Computed values

compound	case	functional	remark	isotropic hyperfine constant a_iso of ¹³⁹La [MHz]	anisotropic HF constant b of ¹³⁹La (defined by A∥ = a + 2b) [MHz]
hexagonal La2O3	vacancy–fluorine defect pair (VLa–FO), charge -3, spin 1/2, on the O site with 4 La at a mean 2.39 Å, about Cs symmetry, nucleus: La with 7 O at 2.35 to 2.80 Å, 3.76 Å from the atom with the most spin, mean of 2 alike	PBEsol on HSE06 geometries	hardly checked against measurements for such a metal; the orbital term is left out, and may be large; the isotropic part lacks core polarization	-2.75	3.88